Calculated properties

| Formula | Case | Method | Remark | Log10 of the prefactor of the reaction from the adsorbed state in s⁻¹ (250 °C) | Log10 of the rate constant of the reaction from the adsorbed state in s⁻¹ (250 °C) |
|---|---|---|---|---|---|
| Cu (111), bare | reaction Ru(tmm)(CO)3 → Ru(tmm)(CO)2* + CO* (Ru(tmm)(CO)3 = tricarbonyl(trimethylenemethane)ruthenium) at a full inhibitor layer of CF3COOH (bound by CF3COOH → C2O2F3* + ½ H2; 6.1 per nm²), 1.48 nm² surface unit cell, gas-phase pressure of 10 Pa | transition-state theory on r²SCAN+rVV10 | not checked against measurements; a surface atom is drawn up, over an unknown barrier; an unconfirmed saddle; with estimated vibrations | 13.0 | -7.9 |
| amorphous SiO$_{2}$ film surface with an areal OH density of 4.1/nm² | reaction O-H* + Hf(MeCp)2Me(OMe) → O-Hf(MeCp)2Me* + MeOH (Hf(MeCp)2Me(OMe) = methoxo(methyl)bis(methylcyclopentadienyl)hafnium) at a full inhibitor layer of butylphosphonic acid (bound by BuPO3H2 + OH* → PC4H10O3* + H2O; 3.4 per nm²), less one molecule per cell,, 1.45 nm² surface unit cell, gas-phase pressure of 10 Pa | transition-state theory on r²SCAN+rVV10 | not checked against measurements; a spectator ligand has slipped on or left its metal; from a constrained structure, not a true saddle; one patch of a glass that a learned potential made; the slab has a lower form; with estimated vibrations | 10.1 | -3.6 |
| Mo (110), bare | reaction [C5H4N]* + Hf(NMe2)4 → NMe2* + [C5H4N]Hf(NMe2)3* (Hf(NMe2)4 = tetrakis(dimethylamido)hafnium) at a full inhibitor layer of pyridine (bound by pyridine → C5H4N* + ½ H2; 4.6 per nm²), 1.54 nm² surface unit cell, gas-phase pressure of 10 Pa | transition-state theory on r²SCAN+rVV10 | not checked against measurements; a structure isn't fully relaxed; from a constrained structure, not a true saddle; with estimated vibrations | 9.1 | -23.4 |
| W (110), bare | reaction MoO2Cl2 → MoCl* + O* + O* + Cl* (in which further bonds part too), 1.13 nm² surface unit cell, gas-phase pressure of 10 Pa | transition-state theory on r²SCAN+rVV10 | this method missed its lab check on sticking probabilities; a higher saddle may lie on the way; a lower path may exist; other bonds change too; the adsorbed molecule has a nearly broken bond; with estimated vibrations | 12.9 | 11.1 |
| Ru (0001), bare | reaction [C6H17N2Si]* + Ti(NMe2)4 → NMe2* + [C6H17N2Si]Ti(NMe2)3* (Ti(NMe2)4 = tetrakis(dimethylamido)titanium) at a full inhibitor layer of bis(dimethylamino)dimethylsilane (bound by SiMe2(NMe2)2 → SiC6H17N2* + ½ H2; 1.9 per nm²), 1.57 nm² surface unit cell, gas-phase pressure of 10 Pa | transition-state theory on r²SCAN+rVV10 | not checked against measurements; from a constrained structure, not a true saddle; with estimated vibrations | 8.1 | -19.1 |
| a-Si$_{3}$N$_{4}$ with 4.3 NH$_{2}$/nm² and 4.3 NH/nm² | reaction [C2H3O2]* + MoO2(acac)2 → acac* + [C2H3O2]MoO2(acac) (MoO2(acac)2 = bis(acetylacetonato)dioxomolybdenum) at a full inhibitor layer of acetic acid (bound by AcOH + NH2* → C2H3O2* + NH3; 4.3 per nm²), 1.16 nm² surface unit cell, gas-phase pressure of 10 Pa | transition-state theory on r²SCAN+rVV10 | not checked against measurements; a higher saddle may lie on the way; from a constrained structure, not a true saddle; its edge-sharing tetrahedra may be unusually reactive; one patch of a glass that a learned potential made; the slab has a lower form; with estimated vibrations | 10.4 | -18.1 |
| bare TiN(100) surface | reaction aniline → NHPh* + H* (by N-H scission, with the H going to the surface's N), 1.16 nm² surface unit cell, gas-phase pressure of 10 Pa | transition-state theory on r²SCAN+rVV10 | this method missed its lab check on sticking probabilities; with estimated vibrations | 12.7 | 6.0 |